DFT results

1. adsorbate-free Mo (110) facet, surface Mo atom (bonded to 10 Mo, and to Cl of the adsorbate; 0.1 Å above the adsorbate-free surface's top heavy atom; one of 4 alike) beside intact adsorbed Si2Cl6, adsorbed at a surface density of 0.89 × 10¹⁴ per cm²: PBEsol ΔSCF on r2SCAN+rVV10 geometries (remark: its lab check passed, but had no case like this; at best metastable, as a reacted form is lower) Mo 3d5/2 core-level binding energy relative to E_F (calibrated against one experimental peak) 227.74 eV, ΔBE(Mo 3d5/2) vs. the substrate peak -0.15 eV